## chlorinated rutile TiO2(110), with 2.6 terminal Cl and 2.6 bridging Cl per nm², surface Ti atom (bonded to 5 O, and to F of the adsorbate; 2.4 Å below the adsorbate-free surface's top heavy atom) beside reacted F2 (split into 2 × F (on Ti)), coverage = 0.87/nm2
PBEsol ΔSCF on r2SCAN+rVV10 geometries results
remark: its lab check passed, but had no case like this; the substrate's Ti line converged slowly; other products may be lower; less sure for a transition metal in a compound
E_B(Ti 2p3/2) − E_B(substrate Ti 2p3/2): -0.04 eV

## bare (100) face of TiN, surface Ti atom (bonded to 5 N, and to Cl of the adsorbate; 0.1 Å below the adsorbate-free surface's top heavy atom; one of 2 alike) beside intact adsorbed SiCl2, coverage = 0.86/nm2
RPBE ΔSCF on r2SCAN+rVV10 geometries results
remark: its lab check passed, but had no case like this
E_B(Ti 2p3/2) − E_B(substrate Ti 2p3/2): 0.00 eV